1. Mo_Al at the Σ5 (210)[001] STGB of CsCl-type RuAl, area per solute atom of 1.19 nm²: GGA-PBEsol (remark: not checked against measurements) minimum segregation energy over all sites, relative to a substitutional site in bulk RuAl (negative if bound) -0.10 eV